Simulation summary

AgAl₂AsSe₂ (I4̄m2) was studied in optB88-vdW (remark: doubtful), where its hole effective mass (harmonic mean over directions) equals 0.310 m_0.